| Compound | Symmetry | Functional | Absolute local spin moment on Ni including SOC [Bohr magnetons] |
|---|---|---|---|
| LiNiIrF6 | P42nm | r²SCAN+U | 1.74 |